DFT results

monoclinic ordered Ge₀.₁₂₅Si₀.₈₇₅ (space group #8), (010) biaxial strain, ε = -1.6% by MACE-MPA-0 (machine-learned potential) => energy relative to the unstrained cell 6.018 meV/atom, mean in-plane stress, positive in tension -2.937 GPa